HfTaB3 in #63 was studied in r2SCAN, where its interband ε2 (3 eV) equals 15 and its interband ε2 (5 eV) equals 10. C9H11N3O2S in #2 was studied in r²SCAN+rVV10, where its field gradient Vzz (S) equals 21.6 ×10²¹ V/m², its field gradient's asymmetry (S) equals 0.37, its quadrupole coupling size (S) equals 36.3 MHz and its highest NQR line (S) equals 18.5 MHz. RbNa2MnS4 in #121 was studied in r²SCAN+rVV10, where its electron mass (in the ab plane) equals 2.2 m_e and its electron mass (along c) equals 4.6 m_e. Within r2SCAN, Sr2PdGe in #38 is found to have a permittivity at 633 nm (ε1) of 0.45 and a permittivity at 633 nm (ε2) of 12.